We ran HSE06 hybrid DFT on Sr2GaNbO6 in Fm-3m and found that its ρ_calc is 5.879 g/cm³, its mean distance to the closest neighbouring atom is 2.131 angstrom, its unit cell dimension a is 7.885 angstrom and its average distance between Sr and its 12 nearest neighbours is 2.788 angstrom.
When SbTeSe in C2/m is calculated with MVS, the calculated band gap Eg is 0.81 eV.